Calculated properties

We ran DFT (PBEsol) on HfWN2 (P-6) (remark: doubtful: it includes the strain energy of another functional's geometry) and found that its E_f is -1.19 eV atom⁻¹.